{"formula": "cubic palladium monosilicide (PdSi)", "sg": "Pm-3m, No. 221", "case": "pressurized to 3 GPa", "xc": "r2SCAN", "remark": "doubtful: two programs disagree under PBEsol", "density of states within about 0.2 eV of the Fermi level [states/eV per atom]": 0.299, "mean Fermi velocity [10⁵ m/s]": 10.21, "enthalpy relative to the Pnma structure [meV/atom]": 322.0}
{"formula": "tetragonal Mg3WAu12", "sg": "P4/mmm, No. 123", "xc": "TPSS", "density of states within about 0.4 eV of the Fermi level [states/eV per atom]": 0.578}
{"formula": "orthorhombic Cu4Ge2Se3S3", "sg": "Pmm2, No. 25", "case": "Pmm2-ordered, unlike-pair fraction 56%", "xc": "r2SCAN", "reflectance at 589 nm [%]": 27.49, "refractive index at 589 nm": 2.822, "extinction coefficient at 589 nm": 0.979, "refractive index at 193 nm": 2.207, "extinction coefficient at 193 nm": 1.533}
{"formula": "monoclinic Cu2HgSiS3Se", "sg": "Cm, No. 8", "xc": "TM", "electron effective mass [m_e]": 0.16}
{"formula": "YFeIrSi2", "sg": "I-4m2", "case": "+1% biaxial strain in the (001) plane", "xc": "r2SCAN", "lattice constant a [Å]": 4.059, "lattice constant c [Å]": 9.621, "density [g/cm³]": 8.236, "mean distance to the nearest neighbour [Å]": 2.496, "shortest distance from Y to its first shell of neighbours [Å]": 3.129, "longest distance from Y to its first shell of neighbours [Å]": 3.147}
{"formula": "cubic Ca2ZrPdO6", "sg": "Fm-3m, No. 225", "xc": "MACE-MPA-0 (machine-learned potential)", "remark": "without LO-TO splitting", "highest zone-center phonon [cm-1]": 803}
{"formula": "monoclinic MgZn2Cl6", "sg": "C2/m, No. 12", "case": "biaxially strained by -0.75% in the (001) plane", "xc": "vdW-DF-cx", "calculated band gap [eV]": 4.78}
{"formula": "tetragonal ScAu6Zn", "sg": "P4/mmm, No. 123", "xc": "HSE06", "bulk modulus [GPa]": 130}
{"formula": "tetragonal RuFe2Al3", "sg": "P4/mmm, No. 123", "xc": "PBEsol", "volume [Å³/atom]": 12.1}
{"formula": "tetragonal Ru3Mo3Ni2", "sg": "P4mm, No. 99", "xc": "MACE-MPA-0 (machine-learned potential)", "volume [Å³/atom]": 13.8}
{"formula": "rhombohedral Bi4Se3Te3", "sg": "R3m, No. 160", "xc": "MACE-MPA-0+D3(BJ) (machine-learned potential)", "formation energy [eV/atom]": -0.36}
{"formula": "Bi2S3", "sg": "Pccn", "case": "+2.4% biaxial strain in the (001) plane, other dimensions held", "xc": "r2SCAN", "mean distance to the nearest neighbour [Å]": 2.585, "shortest distance from Bi to its first shell of neighbours [Å]": 2.570, "longest distance from Bi to its first shell of neighbours [Å]": 3.719}
{"formula": "monoclinic Ag3PTe2S2", "sg": "Pc, No. 7", "xc": "PBE0", "calculated smallest direct gap [eV]": 2.442}
{"formula": "rhombohedral TaCrW2C3", "sg": "R3m, No. 160", "case": "pressurized to 9 GPa", "xc": "PBEsol", "density of states within about 0.2 eV of the Fermi level [states/eV per atom]": 0.523}
{"formula": "hexagonal strontia (SrO)", "sg": "P63/mmc, No. 194", "case": "biaxially strained by -1% in the (11-20) plane", "measured": "unstrained SrO (NaCl type, Fm-3m): smallest direct gap 5.79 eV (single crystal, 2 K, direct gap at X point)", "xc": "HSE06", "calculated smallest direct gap [eV]": 4.568, "median energy of the optical transitions [eV]": 10.64, "energy relative to the unstrained cell [meV/atom]": 1.894, "mean in-plane stress, positive in tension [GPa]": -2.051}
{"formula": "tetragonal Dy2Pd3ZnSi4", "sg": "P-4m2, No. 115", "xc": "HISS", "calculated band gap [eV]": 0.00}
{"formula": "orthorhombic CaAu5Pb2", "sg": "Immm, No. 71", "xc": "PBEsol", "formation energy [eV/atom]": -0.24}
{"formula": "cubic PuGa", "sg": "Pm-3m, No. 221", "xc": "r2SCAN", "volume [Å³/atom]": 22.8}
{"formula": "rhombohedral Y2BiSbO6", "sg": "R3, No. 146", "xc": "PBEsol", "volume [Å³/atom]": 15.9}
{"formula": "Nb2CrRu", "sg": "Fm-3m", "xc": "LDA", "density of states within about 0.2 eV of the Fermi level [states/eV per atom]": 0.513}
{"formula": "triclinic CuS2O7", "sg": "P-1, No. 2", "case": "pressurized to 9 GPa", "xc": "mBJ", "magnetic moment [μB/atom]": 0.10}
{"formula": "CuInSi2O6", "sg": "R3", "xc": "LDA", "remark": "doubtful: it includes the strain energy of another functional's geometry", "formation energy [eV/atom]": -2.36}
{"formula": "tetragonal Pb2Zn2SeTe3", "sg": "P-4m2, No. 115", "case": "pressurized to 1.5 GPa", "xc": "PBEsol", "volume [Å³/atom]": 32.3}
{"formula": "tetragonal Cu2CdCl4", "sg": "I-42m, No. 121", "case": "fixed Cu2ZnCl4 cell", "xc": "LDA", "calculated smallest direct gap [eV]": 0.689}